amorphous In-Ga oxide (In:Ga = 1:1), O atom (bonded to 3 In at 2.13 to 2.16 Å), defect-free, quenched sample 5 by r²SCAN (remark: such values missed their lab check; a learned potential made the glass) → ¹⁷O quadrupolar coupling constant C_Q 2.57 MHz, EFG asymmetry parameter η 0.66